- (11-20)-oriented BiLi₂RbCl₆ surface (R-3, #148), film 9.9 angstroms in thickness: HSE06 hybrid DFT (remark: doubtful: the cell's symmetry or starting geometry may have kept it from a lower structure) computed lowest direct bandgap 4.401 eV
- Ta₂ZrSi₂ (P4/mbm, #127), Ti-for-Zr substitution (Ti_{Zr}), 1 of 6 replaced: DFT (PBEsol) substitution energy -0.04 eV
- brownmillerite dicalcium aluminate, Sb-for-Ca substitution (Sb_{Ca}), 1 of 8 replaced: DFT-LDA (remark: doubtful: it includes the strain energy of another functional's geometry) substitution energy 7.13 eV
- (110)-oriented InRhRuTi surface (F-43m, #216), film 8.8 angstroms in thickness: r2SCAN+SOC computed energy band gap 0.00 eV
- L12 TiIr3 (Pm-3m), W substituting for Ir, 1 in 24: r2SCAN+SOC mean density of states in a window of roughly ±0.4 eV centred on E_F 0.670 states/eV per atom
- Ta₂ScYO₈ (P2, #3): r2SCAN meta-GGA average nearest-neighbor distance around Ta (CN = 6) 2.011 angstrom
- Zr5Ge3 (P63/mcm), Cr substituting for Ge, 16.7% Cr: r2SCAN meta-GGA lattice parameter along the a axis 8.051 angstrom, c-axis length 5.660 angstrom, average distance from the impurity site to the 11 nearest atoms 2.913 angstrom, per-atom volume change ΔV/V_0 -0.170 %
- MnLaGe (P4/nmm, #129), neutral Mn-site vacancy (V_{Mn}), 24-atom host supercell: HSEsol net spin magnetization integrated over the cell 25.59 Bohr magnetons, largest local spin magnetic moment μ_spin 3.972 Bohr magnetons
- NiPt₅, (010) film, t ≈ 12 Å, outermost Pt atoms replaced with Ir: DFT (PBEsol) mean nearest-neighbor separation 2.623 angstrom, z_max − z_min of the atomic positions 9.357 angstrom, distance from a substituent to the closest unsubstituted atom of the slab 2.571 angstrom
- Pd₇ScAs₂ (I4/mmm, #139): r2SCAN+D3(BJ) (remark: doubtful: it includes the strain energy of another functional's geometry) E_f -0.62 eV/atom
- (10-11)-oriented Cr₆Ta₇ surface (R-3m, #166), film 8.4 angstroms in thickness: DFT (PBEsol) mean density of states in a window of roughly ±0.2 eV centred on E_F 1.172 states/eV per atom
- TiScMgS₄ (Imma, #74), neutral Sc-on-Mg antisite (Sc_{Mg}), 28-atom host supercell: BEEF-vdW mean density of states in a window of roughly ±0.4 eV centred on E_F 0.418 states/eV per atom, degree of spin polarisation around E_F 79.46 %, net spin magnetization integrated over the cell 4.966 Bohr magnetons, largest local spin magnetic moment μ_spin 0.955 Bohr magnetons
- CoZrC (P-62m, #189), neutral C-site vacancy (V_{C}) (9-fold site), 27-atom supercell, elemental reference states: r2SCAN meta-GGA formation energy 2.09 eV
- Y₅SbBi₄ (Immm, #71), neutral Bi-site vacancy (V_{Bi}) (site 2 of 2), 30-atom host supercell: DFT-LDA mean density of states in a window of roughly ±0.4 eV centred on E_F 0.270 states/eV per atom
- Cs2PdH2 (I4/mmm), neutral Pd vacancy, 25-atom cell, from the pure elements: r2SCAN meta-GGA formation energy 0.91 eV
- SnNi₂U₂ (P4/mbm, #127): r2SCAN+SOC mean density of states in a window of roughly ±0.2 eV centred on E_F 1.228 states/eV per atom, largest local spin magnetic moment μ_spin 1.057 Bohr magnetons, largest orbital moment magnitude on any atom 0.554 Bohr magnetons
- (101)-oriented Sn₂Co₂Ca surface (I4/mmm, #139), film 11.7 angstroms in thickness: WC (remark: doubtful: it includes the strain energy of another functional's geometry) γ_surf 1.39 J m⁻²
- Al₄Cu₄WTa₃ (Cm, #8): PET-OMat-S (machine-learned potential) K_0 169 GPa
- (11-20)-oriented TaLa₂LiO₆ surface (R-3, #148), film 11.3 angstroms in thickness: HISS+SOC (remark: doubtful: it includes the strain energy of another functional's geometry) γ_surf 0.95 J m⁻²
- SnZnCa (P6₃mc, #186): r2SCAN+SOC mean density of states in a window of roughly ±0.4 eV centred on E_F 0.099 states/eV per atom
- Ru₄CrTi₃ (P4/mmm, #123): PET-OMat-S (machine-learned potential) elastic stiffness constant C44 94.61 GPa, VRH Poisson's ratio 0.282, longitudinal acoustic velocity (polycrystalline average) 6.265 km s⁻¹, polycrystalline transverse sound velocity 3.452 km s⁻¹, Θ_D (elastic) 471.8 K
- Sr₃SbO₆ (R-3, #148): r2SCAN meta-GGA lattice parameter along the a axis 6.101 angstrom, c-axis length 14.38 angstrom
- (11-20)-oriented Sn₃Cu₂Au surface (R-3, #148), film 7.3 angstroms in thickness: r2SCAN meta-GGA mean nearest-neighbor separation 2.586 angstrom, extent of the slab's atomic coordinates along the surface normal 5.743 angstrom, separation of the closest pair of atoms 2.505 angstrom
- (001)-oriented SnRh₈ surface (I4/mmm, #139), film 5.8 angstroms in thickness: DFT (PBEsol) γ_surf 2.47 J m⁻²